Computed values

Formula, Space group, Case, Method, Remark, Result, expt.
GaAlSe3, Cc, -, r²SCAN+rVV10, -, volume 25 Å3/atom, -
RbHg3Cd3GeAs3S12, "R3, rhombohedral", -, r²SCAN+rVV10, -, volume 25 Å3/atom, -
WSi2, "C222, orthorhombic", -, DFT (PBEsol), -, rigidity modulus 187 GPa; Young's modulus (Y) 442 GPa, "WSi2 (I4/mmm): shear modulus = 204 GPa, Young's modulus = 468 GPa"
Sr3NdO4, "Pm-3m, cubic", -, r²SCAN+rVV10, -, minimum ħω_p over polarizations 3.90 eV; intermediate-to-maximum principal plasma frequency ratio 1; planar-surface αs 53 %; light transmittance τv of a layer of thickness 10 nm under daylight illumination 94 %; localised surface plasmon Q factor (−ε1/ε2) for 633 nm light 0.91; reflectivity R(λ = 633 nm) 43 %, -
FeSn2SbO8 (100) surface, "Cmmm, orthorhombic", -, r²SCAN+U, -, surface formation energy 1.3 J m⁻², -
K2BaOs4O12, "R-3, rhombohedral", -, r²SCAN+rVV10, -, net spin moment 0.0 μB/atom, -
BiGeO4 (110) surface, "I41/a, tetragonal", -, r²SCAN+rVV10, -, WF 6.4 eV, -
AgInGa2As2S2, "Pmc21, orthorhombic", -, hybrid DFT (HSE06), -, volume 24 Å3/atom, -
Rb3Ca2VMo2O12, "C2/c, monoclinic", -, a fit to the RPA's screening (on r²SCAN's bands), -, screening parameter μ 1.32 Å⁻¹, -
TiSi39C40 (010) surface, "Pm, monoclinic", -, DFT (r2SCAN), -, surface formation energy 2.9 J m⁻², -
NbV3O10, "P4, tetragonal", -, r²SCAN+U, -, rigidity modulus 38 GPa; Young's modulus (Y) 86 GPa, -
CuSbTeSe, P63mc, -, "r²SCAN with independent particles and HSE06's gap, where absorption reaches 1 per μm", "by direct transitions alone, 0.15 eV above the indirect gap", E(α = 1 μm⁻¹) 1.25 eV, -
BeB2S4, "Pc, monoclinic", -, DFT (r2SCAN), -, K0 89 GPa, -
Ag2ZnIn7, "I4/mmm, tetragonal", -, DFT (r2SCAN), -, net spin moment 0.0 μB/atom, -
Sn4O3S (0001) surface, "R3, rhombohedral", -, r²SCAN+rVV10, -, surface formation energy 0.4 J m⁻², -
KMg2BiSe, "Cmcm, orthorhombic", -, r²SCAN+rVV10, -, density 4.12 g/cc; ΔE vs. competing phases 27 meV atom⁻¹; cohesive energy Ec 2.90 eV atom⁻¹, -
CaB2O4, "P63, hexagonal", -, DFT (r2SCAN), -, frequency of the highest optical mode at q = 0 neglecting LO–TO splitting 1255 cm-1; relative contribution of the most intense infrared peak in the range 770–1250 cm⁻¹ to the total intensity of the whole spectrum 20 %; IR intensity of the strongest mode between 770 and 1250 cm⁻¹ 1344 km/mol per formula unit; ΣI_IR/V (770–1250 cm⁻¹) 82.79 km/mol per Å³; strongest IR peak position (770–1250 cm⁻¹) 869 cm-1, -
Mg3BiN, "P63/mmc, hexagonal", -, DFT (r2SCAN), -, density 5.55 g/cc; ΔE vs. competing phases 22 meV atom⁻¹; cohesive energy Ec 3.06 eV atom⁻¹; N(EF) 0.00 per eV per atom, -
PbTe, P63/mmc, "temperature: 300, bands: hse06, carriers: holes, doping: 19", perturbation theory (r²SCAN), -, optical dielectric constant (AMSET input) 21.1, -
CsRb2Ag2GaS4, "P21/c, monoclinic", -, r²SCAN+rVV10, -, volume 31 Å3/atom, -
SnGeTe2, "R3m, rhombohedral", -, HSE06 with spin-orbit coupling, -, direct–fundamental bandgap difference ΔEg in HSE06 with SOC 0.24 eV; valley splitting at the valence band maximum (HSE06) 0.000 meV; HSE06 Rashba fraction of the CBM spin texture 93 %, -
Mg2Mn3Mo5N10, "R3m, rhombohedral", -, hybrid DFT (HSE06), -, calculated Eg^dir 2.11 eV, -
ZnAl3As3Se, "Pmn21, orthorhombic", -, HSEsol, -, ΔHf -0.6 eV atom⁻¹, -
Cu11Zn3GeS15, "P31m, trigonal", -, DFT (r2SCAN), -, calculated VBM–CBM gap 0.0 eV, -